Calculated properties

Compound  Case  Method  Remark  Average bond length of 2-fold coordinated surface O [angstrom]  Average net atomic charge (Bader) of surface oxygen with 2 cation neighbors [e]  Average bond length of 3-fold coordinated surface O [angstrom]  Average net atomic charge (Bader) of surface oxygen with 3 cation neighbors [e]  Average bond length of 4-fold coordinated surface O [angstrom]  Average net atomic charge (Bader) of surface oxygen with 4 cation neighbors [e]
a free-standing (011) film of 3 cation layers cut from non-polar orthorhombic (Pbcn) HfO2  indexed on a 4.9 × 5.7 × 5.2 Å cell, bare  r2SCAN+rVV10  not checked against measurements; the film left that phase as it relaxed, and what it became depends on the search  1.96  -1.24  2.09  -1.31  2.19  -1.36